DFT results

compound  system  theory  remark  result
adsorbate-free α-Al2O3(1-102)  ordered monolayer of the phosphonic acid C18H39O3P (R-PO(OH)2 → RPO3H* + H*, R = octadecyl, H* on a surface anion), packing density 2.74 molecules/nm², 2 per supercell  BEEF-vdW on rev-vdW-DF2 geometries  this kind of calculation missed its lab check; such changes were mostly too negative; protons moved, so the layer isn't quite the equation's product  change in work function on coating (the step in the vacuum level, with no band bending) -0.22 eV
bare Ta(110) surface  ordered monolayer of the amine C18H39N (R-NH2 → RNH2*, R = octadecyl), packing density 3.72 molecules/nm², 2 per supercell  r2SCAN+rVV10 on rev-vdW-DF2 geometries  this kind of calculation missed its lab check; such changes were mostly too negative  change in work function on coating -2.74 eV
bare Ir(111)  ordered monolayer of the thiol C11H22S (R-SH → RS* + ½ H2, R = undec-10-enyl), 5.24 molecules per nm², 1 per cell  optB88-vdW on rev-vdW-DF2 geometries  this kind of calculation missed its lab check; such changes were mostly too negative; noisy by about 0.05 eV  change in work function on coating -1.89 eV
bare RuAl(110)  ordered monolayer of the phosphonic acid C11H26NO3P (R-PO(OH)2 → RPO3H* + ½ H2, R = 11-aminoundecyl), 3.19 molecules per nm², 2 per cell  BEEF-vdW on rev-vdW-DF2 geometries  this kind of calculation missed its lab check; r2SCAN+rVV10's magnetism here may be an artefact; such changes were mostly too negative  change in work function on coating -1.63 eV
bare monoclinic ZrO2(001)  ordered monolayer of the phosphonic acid C6H7O3P (R-PO(OH)2 → RPO3H* + H*, R = phenyl, H* on a surface anion), 2.48 molecules per nm², 2 per cell  optB88-vdW on rev-vdW-DF2 geometries  this kind of calculation missed its lab check; such changes were mostly too negative; the surface may rebuild to a lower form; protons moved, so the layer isn't quite the equation's product; includes a rearrangement of the surface  change in work function on coating (the step in the vacuum level, with no band bending) -2.00 eV
adsorbate-free rutile-type SnO2(110)  ordered monolayer of the sulfonic acid C8H18O3S (R-SO3H → RSO3* + H*, R = octyl, H* on a surface anion), packing density 2.33 molecules/nm², 1 per supercell  BEEF-vdW on rev-vdW-DF2 geometries  this kind of calculation missed its lab check; sensitive to the slab's thickness; such changes were mostly too negative  change in work function on coating (the step in the vacuum level, with no band bending) -1.17 eV
bare W(110)  ordered monolayer of the carboxylic acid C19H38O2 (R-COOH → RCOO* + ½ H2, R = octadecyl), 4.72 molecules per nm², 1 per cell  BEEF-vdW on rev-vdW-DF2 geometries  this kind of calculation missed its lab check; such changes were mostly too negative; a carboxylate has bent over, and binds through its carbon too  change in work function on coating -1.06 eV
clean wurtzite ZnO(10-10)  ordered monolayer of the phosphonic acid C6H2F5O3P (R-PO(OH)2 → RPO3H* + H*, R = pentafluorophenyl, H* on a surface anion), packing density 2.39 molecules/nm², 2 per supercell  BEEF-vdW on rev-vdW-DF2 geometries  this kind of calculation missed its lab check; such changes were mostly too negative; protons moved, so the layer isn't quite the equation's product  change in work function on coating (the step in the vacuum level, with no band bending) 1.07 eV
bare Ni(111)  ordered monolayer of the amine C8H19N (R-NH2 → RNH2*, R = octyl), 3.85 molecules per nm², 1 per cell  r2SCAN+rVV10 on rev-vdW-DF2 geometries  this kind of calculation missed its lab check; such changes were mostly too negative  change in work function on coating -2.65 eV
bare Au(111)  ordered monolayer of the sulfonic acid C18H38O3S (R-SO3H → RSO3* + ½ H2, R = octadecyl), 4.58 molecules per nm², 1 per cell  optB88-vdW on rev-vdW-DF2 geometries  this kind of calculation missed its lab check; such changes were mostly too negative; noisy by about 0.05 eV; without the herringbone reconstruction  change in work function on coating -1.39 eV
bare tetragonal SrTiO3(001), SrO-ended  ordered monolayer of the alcohol C18H38O (R-OH → RO* + H*, R = octadecyl, H* on a surface anion), 3.3 molecules per nm², 1 per cell  rev-vdW-DF2  this kind of calculation missed its lab check; such changes were mostly too negative  change in work function on coating (the step in the vacuum level, with no band bending) 1.18 eV
α-quartz SiO2(10-10) with 7.6 vicinal silanols per nm²  ordered monolayer of the silanetriol C4H12O3Si (O-H* + R-Si(OH)3 → O-Si(OH)2R* + H2O, R = butyl), packing density 3.82 molecules/nm², 1 per supercell  optB88-vdW on rev-vdW-DF2 geometries  this kind of calculation missed its lab check; such changes were mostly too negative; the silanes aren't cross-linked  change in work function on coating (the step in the vacuum level, with no band bending) -0.31 eV
bare Co(0001) surface  ordered monolayer of the carboxylic acid C7HF5O2 (R-COOH → RCOO* + ½ H2, R = pentafluorophenyl), packing density 3.17 molecules/nm², 2 per supercell  r2SCAN+rVV10 on rev-vdW-DF2 geometries  this kind of calculation missed its lab check; such changes were mostly too negative  change in work function on coating 0.01 eV
bare Pd(111) surface  ordered monolayer of the thiol C10H5F17S (R-SH → RS* + ½ H2, R = 1H,1H,2H,2H-perfluorodecyl), packing density 2.54 molecules/nm², 1 per supercell  rev-vdW-DF2  this kind of calculation missed its lab check; r2SCAN+rVV10's magnetism here may be an artefact; such changes were mostly too negative  change in work function on coating -0.31 eV
Si(111), with one OH on each top Si atom  ordered monolayer of the silanetriol C10H7F17O3Si (O-H* + R-Si(OH)3 → O-Si(OH)2R* + H2O, R = 1H,1H,2H,2H-perfluorodecyl), 2.23 molecules per nm², 2 per cell  rev-vdW-DF2  this kind of calculation missed its lab check; such changes were mostly too negative; the silanes aren't cross-linked  change in work function on coating (the step in the vacuum level, with no band bending) 0.55 eV
bare Rh(111) surface  ordered monolayer of the thiol C6H6S (R-SH → RS* + ½ H2, R = phenyl), packing density 4.6 molecules/nm², 2 per supercell  optB88-vdW on rev-vdW-DF2 geometries  this kind of calculation missed its lab check; such changes were mostly too negative; noisy by about 0.05 eV  change in work function on coating -2.21 eV